First-principles data

When MnAu2Ag6 (C2/m) is calculated with EV93, the density of states within about 0.2 eV of the Fermi level is 0.332 states/eV per atom, the spin polarisation near the Fermi level is -19.53 % and the largest spin moment on one atom is 4.029 μB.

When a film, in (100) orientation, of platinum monoboride (PtB) (about 8 Å thick, with nickel in place of the outermost platinum) is calculated with HSE12 (remark: doubtful), the density of states within about 0.2 eV of the Fermi level is 0.188 states/eV per atom.

We ran r²SCAN on a (1 0 0)-oriented surface of YB (Cmcm) (slab thickness = 8.8 Å) and found that its density of states within about 0.2 eV of the Fermi level is 0.631 states/eV per atom.

We ran optB88-vdW on a (11-20)-oriented surface of Co4Pt2Cu (R-3m) (slab thickness = 3.9 Å) and found that its density of states within about 0.2 eV of the Fermi level is 1.297 states/eV per atom, its spin polarisation near the Fermi level is -67.48 % and its largest spin moment on one atom is 1.944 μB.